First-principles data

formula; theory; remark; result
amorphous Ge₉Te₄₁S₅₀ (at.%); r2SCAN with HSE06's shift; a learned potential made the glass; RI at 1550 nm 3.331
amorphous B₂₇C₂₉N₂₃Si₂₁ (density 2.329 g/cm³); r2SCAN+rVV10; a learned potential made the glass; "modulus of elasticity 206 GPa; bond length (mean) 1.694 Å; formation energy -0.221 eV/atom; pressure P -6.3 GPa"
amorphous Ge₁₁.₅As₂₄Te₅₆.₁Se₈.₄ (at.%); r2SCAN+D3; a learned potential made the glass; theoretical bandgap energy with band tails omitted 1.06 eV
amorphous Mg₀.₆₅Si₀.₃₅O₀.₆₈N₀.₄₅; HSE06; a learned potential made the glass; theoretical band gap including tail states 3.56 eV
amorphous Ge₁₈Sb₂₀Se₆₂ (at.%); r2SCAN; a learned potential made the glass; static dielectric constant 16.1
amorphous B₃₅C₅₅Si₁₀ (density 2.907 g/cm³); r2SCAN; a learned potential made the glass; static dielectric constant 13.0
amorphous Si₀.₇Al₀.₃O₀.₈₃N₀.₆₈; r2SCAN with HSE06's shift; a learned potential made the glass; "theoretical optical band gap (Tauc) 5.32 eV; RI at 633 nm 1.783"
amorphous Al₂O₃–SiO₂ (33.3 mol% Al₂O₃, 66.7 mol% SiO₂); r2SCAN+rVV10; a learned potential made the glass; "density 2.562 g/cm^3; modulus of elasticity 86.5 GPa; avg. CN of cations 4.17; bond length (mean) 1.713 Å; formation energy -3.04 eV/atom"